First-principles data

1. monoclinic BSF (P2₁/m): r2SCAN+rVV10 hole effective mass along b 0.19 mₑ, valence-band hole effective mass at an angle of 5° to a 7.5 mₑ, mh at 5° to the (001) plane normal 15 mₑ
2. C26H22N4O10Zn2 (P-1): r2SCAN+rVV10 hole effective mass at 5° from the b axis 4.7 mₑ, valence-band hole effective mass at an angle of 11° to a 23 mₑ
3. FrFeI3 (C2/c): r2SCAN+U+rVV10 hole effective mass along b 1.2 mₑ, mh* (8° from a*) 2.1 mₑ, hole effective mass at 8° from the c axis 3.9 mₑ
4. Mg2(SO3)(SO4) (P-1): r2SCAN hole effective mass at 21° from the b axis 5.4 mₑ, effective mass of holes in a direction inclined at 23° to [11̄0] 10 mₑ, mh at 4° to the (001) plane normal 48 mₑ